When InCuSTe (space group Cc) is calculated with HSE06, the computed lowest direct band-gap energy E_dir is 1.111 eV.

When the (010) facet of CdGePAs (space group Cc) (t_film = 16.5 Å) is calculated with HSE06, the computed lowest direct band-gap energy E_dir is 1.577 eV.

When the (11-20) facet of cesium lead fluoride (Cs2PbF6) (space group P-3m1) (t_film = 9.6 Å) is calculated with HSEsol, the computed lowest direct band-gap energy E_dir is 5.559 eV.

When ZrHf3Se6Te2 (space group Cm) is calculated with r2SCAN (remark: doubtful: the gap is so narrow that the bands may be crossed or inverted), the computed lowest direct band-gap energy E_dir is 0.140 eV.

When a sheet of HgCdAsBr (space group Pmma) (2-layer-thick film) is calculated with HISS+SOC, the computed lowest direct band-gap energy E_dir is 2.416 eV.

We ran HSE06+D3 on a sheet of SiTe (space group Cmc2_1) (2-layer-thick film) and found that its computed lowest direct band-gap energy E_dir is 1.166 eV.

When SnSiO4 (space group Cmmm) is calculated with HSE06@PBE, the computed lowest direct band-gap energy E_dir is 4.127 eV.

We ran HSE06 on the (11-20) surface of SrAuP (space group P-6m2) (8.6 Å film) and found that its computed lowest direct band-gap energy E_dir is 0.863 eV.

We ran HISS on gold aluminum sulfide (AuAlS2) (space group P2/c) and found that its computed lowest direct band-gap energy E_dir is 2.527 eV.

We ran PBEsol on the (001) facet of potassium lithium copper chloride (KLiCu2Cl4) (space group I222) (t_film = 16.0 Å) and found that its computed lowest direct band-gap energy E_dir is 2.257 eV.

When the (110) surface of FrInO2 (space group I-42d) (15.7 Å film) is calculated with HSE06, the computed lowest direct band-gap energy E_dir is 2.783 eV.

We ran PBEsol on a (11-20) film of NaKGe2As2 (thickness ≈ 8 Å, Li substituted for the outermost Na) (remark: doubtful: the cells may differ in a second way, such as a distortion that only some of them made, so their differences needn't come from the stated change) and found that its computed lowest direct band-gap energy E_dir is 0.927 eV.

We ran LDA+U on a sheet of Pb2FeC6N6 (space group P-3) (2-layer-thick film) and found that its computed lowest direct band-gap energy E_dir is 3.769 eV.

When the (110) surface of MgCdTe2 (space group Pmc21) (7.9 Å film) is calculated with HSE06, the computed lowest direct band-gap energy E_dir is 2.718 eV.

When the (11-20) facet of indium gallium aluminum oxide (InGa2AlO6) (space group R-3) (t_film = 10.3 Å) is calculated with HSE03, the computed lowest direct band-gap energy E_dir is 3.596 eV.

We ran HISS on ordered CdS0.6Se0.4 (space group Imm2) and found that its computed lowest direct band-gap energy E_dir is 2.082 eV.